{"formula": "missing oxygen atom with 2 added hydrogen atoms near the interface of o-Hf₀.₅Zr₀.₅O₂(100) on a-SiO₂", "case": "5.9 Å from interface 1, on the orthorhombic Hf₀.₅Zr₀.₅O₂ side", "xc": "r2SCAN", "remark": "one site in one model; a metastable level in HSE06; the same calculation in HSE06 missed its lab check", "transition level above valence band of orthorhombic Hf0.5Zr0.5O2 (+2/+1) [eV]": 3.78, "transition level above valence band of orthorhombic Hf0.5Zr0.5O2 (+1/0) [eV]": 1.42}
{"formula": "O vacancy near the interface of orthorhombic Hf₀.₅Zr₀.₅O₂(100) on amorphous Al₂O₃", "case": "at a depth of 3.4 Å in amorphous Al₂O₃ from interface 1, 3-fold coordinated by Al", "xc": "HSE06", "remark": "one site in one model; the defect moves or rebonds away from this site; a lower structure may be missing; this method missed its lab check", "transition level above valence band of orthorhombic Hf0.5Zr0.5O2 (+2/0) [eV]": 4.66, "transition level below conduction band of orthorhombic Hf0.5Zr0.5O2 (+2/0) [eV]": 0.91, "transition level above valence band of amorphous Al2O3 (+2/0) [eV]": 4.20, "transition level below conduction band of amorphous Al2O3 (+2/0) [eV]": 1.24}